crystal, space group, case, method, remark, result
OZn, P6₃mc, "Mg substituting for Zn at the I2 intrinsic stacking fault on (0001), charge state 0", r2SCAN, not checked against measurements, "segregation energy (on the site nearest the fault plane, negative if bound) 0.023 eV; segregation energy (on the lowest site near the fault, negative if bound) 0.001 eV; change in the fault energy per 1% of sites (estimated for a dilute random solution) 0.9 mJ/m²"
W, Im3̄m, Te replacing W at the peak of the γ-surface path for a 1/2[11̄1] displacement on (110), RPBE on r²SCAN geometries, not checked against measurements, "segregation energy (on the site nearest the fault plane, negative if bound) -1.274 eV"